DFT results

Q: What does r²SCAN give for an O atom (bonded to 2 Ga and 1 Zn; 3.44 Å from the defect) at interstitial H (charge -1; as a hydroxyl; nearest metals Zn at 2.4 Å, Zn at 2.4 Å, Ga at 2.5 Å, In at 2.9 Å and Ga at 2.9 Å) in a-InGaZnO<sub>4</sub> (low density, 5.53 g/cc) (remark: not checked against measurements; a learned potential made the glass; metals trap two of the electrons, and in HSE06 such forms are almost never as stable as charge +1; includes a lasting rearrangement of the glass; without the cell's charged background, about 0.2 eV higher per unit of positive charge; with the core hole its sign may differ)?
A: The initial-state O 1s binding energy relative to the average for oxygen in the defect-free film is -0.21 eV and the initial-state O 1s core-level binding energy shift relative to the same atom in the defect-free structure is -0.01 eV.